compound & symmetry & method & remark & E_f [eV per atom] \\
\hline
Zr5Sc3Si & Fmm2 & MS-B86bl & doubtful: it includes the strain energy of another functional's geometry & -0.11 \\
CrRh8 & I4/mmm & MACE-MPA-0 (machine-learned potential) & - & -0.05 \\
Mg2CdHgSe4 & Cm & r2SCAN & - & -0.98 \\
Mg4La2PtAg & Amm2 & PBEsol & - & -0.45 \\
ordered AgTe1.5S0.5 & Cc & BEEF-vdW & doubtful: it includes the strain energy of another functional's geometry & 0.07 \\
La2SbTe3 & P4/nmm & MACE-MPA-0 (machine-learned potential) & - & -1.37 \\
MgAu8Ga2 & C2/m & PBEsol & - & -0.23 \\
Rh4NiPt3Ge4 & P-43m & optB86b-vdW & - & -0.37 \\
Ru4Pd2Ni2Si5Ge3 & Cm & r2SCAN & - & -0.45 \\
Ti6Ir5 & Cmmm & vdW-DF3-opt1 & doubtful: it includes the strain energy of another functional's geometry & -0.78 \\
Mn4Co8Zn3In & Pm-3m & r2SCAN & doubtful & 0.01 \\
Pt5In2 & Cccm & r2SCAN+SOC & doubtful: it includes the strain energy of another functional's geometry & -0.38 \\